First-principles data

Compound; System; Functional; Remark; Result
O vacancy plus added H and F near the interface between amorphous SiO2 and the amorphous InGaZnO4 beneath it; a-InGaZnO4 side of interface 2, d = 1.2 Å; r2SCAN meta-GGA; "one site in one model; this method missed its lab check"; "length of the O-H bond, charge +2 0.971 angstrom; harmonic O–H stretching wavenumber in charge state +2 3649 cm-1; anharmonic O–H stretching frequency, charge state +2 3463 cm-1; harmonic O–²H stretching frequency, charge state +2 2656 cm-1; anharmonic O-D stretching frequency, charge state +2 2557 cm-1"
an O vacancy with added H near the interface of amorphous ZrO2 on amorphous SiO2; 0.3 Å into the amorphous ZrO2 from interface 1; r2SCAN meta-GGA; "one site in one model; the passivant doesn't stay bonded at the defect; this method missed its lab check"; "length of the O-H bond, charge +3 0.977 angstrom; harmonic O–H stretching wavenumber in charge state +3 3495 cm-1; anharmonic O–H stretching frequency, charge state +3 3248 cm-1; harmonic O–²H stretching frequency, charge state +3 2545 cm-1; anharmonic O-D stretching frequency, charge state +3 2414 cm-1"
Sn on Ga's site with added H near the interface of amorphous Al2O3 on β-Ga2O3(-201); 0.5 Å into the β-Ga2O3 from interface 1; r2SCAN meta-GGA; "one site in one model; this method missed its lab check"; "length of the O-H bond, charge +2 0.997 angstrom; harmonic O–H stretching wavenumber in charge state +2 3058 cm-1; anharmonic O–H stretching frequency, charge state +2 2677 cm-1; harmonic O–²H stretching frequency, charge state +2 2226 cm-1; anharmonic O-D stretching frequency, charge state +2 2028 cm-1"
O vacancy with added H and OH near the interface of Si4O5N2 on Si(001); a-Si4O5N2 side of interface 1, d = 0.3 Å; r2SCAN meta-GGA; "one site in one model; its depth differs with its charge; this method missed its lab check"; "length of the O-H bond, charge 0 0.966 angstrom; harmonic O–H stretching wavenumber in charge state 0 3654 cm-1; anharmonic O–H stretching frequency, charge state 0 3422 cm-1; harmonic O–²H stretching frequency, charge state 0 2660 cm-1; anharmonic O-D stretching frequency, charge state 0 2537 cm-1"
substitutional tungsten (W_Ga) with additional hydrogen near the a-HfO2/a-InGaZnO4 heterointerface; a-InGaZnO4 side of interface 1, d = 6.1 Å; r2SCAN meta-GGA; "one site in one model; this method missed its lab check"; "length of the O-H bond, charge +4 0.979 angstrom; harmonic O–H stretching wavenumber in charge state +4 3517 cm-1; anharmonic O–H stretching frequency, charge state +4 3300 cm-1; harmonic O–²H stretching frequency, charge state +4 2561 cm-1; anharmonic O-D stretching frequency, charge state +4 2446 cm-1"